Calculated properties

## Pt3BaO7 in R-3, #148, temperature: 300
Boltzmann equation in PET-MAD, on a structure that the potential relaxed and DFT didn't results
isotropic average of κ_l at 300 K in the absence of isotopic disorder (MLFF-based Boltzmann transport calculation): 7.77 W/(m·K)
coherence (tunnelling) conductivity normalised to total κ_L at 300 K (BTE, MLIP force constants): 3.00 %
MLIP-BTE ratio of four-phonon to total scattering for heat-conducting modes at T = 300 K: 6.0 %
mean free path above which phonons carry half of the heat at 300 K (Boltzmann transport, machine-learned potential): 56.4 nm